compound, symmetry, system, functional, density of states within about 0.2 eV of the Fermi energy [states/eV per atom]
tetragonal Nb8Sn, "I4/mmm, tetragonal", -, DFT (r2SCAN), 1.084
orthorhombic Mg2ScSn3, "Cmmm, orthorhombic", "(010) facet, d_slab = 14.3 Å", DFT (LDA), 0.447